First-principles data

DFT-r2SCAN run on H at an interstitial site in a-InGaZnO4, charge state -1, hydroxyl group, O–Zn bonds 1.91 and 2.40 Å, O–In bond 2.11 Å, nearest H···O contact 1.64 Å (remark: a learned potential made the glass; this method's wavenumbers just missed their lab check) finished: harmonic O–H stretch wavenumber = 3054 cm-1, O–H distance = 0.998 Å, Bader charge of the hydrogen atom = 0.62 e